thermal ALD of TiSi2 on Si/Ti-terminated C54-TiSi2(131) (axes a < b < c) from Ti(N(CH3)2)4, then SiH4, then H2, doses: 10 Pa for 2 s then 100 Pa for 10 s then 100 Pa for 10 s, with 5 s purges by a mean-field microkinetic model on RPBE//rev-vdW-DF2 (worse than guessing on published processes) (remark: this model missed its lab check; the model has no sink for the precursor's carbon, so any that stays limits growth; saturation is unsure, as dense layers rebuild the surface; no growth of TiSi2; that may be false, as this functional puts deposition too far uphill) -> net Si growth per cycle at 400 °C 0.00 atoms/nm², net Ti growth per cycle at 400 °C 0.00 atoms/nm²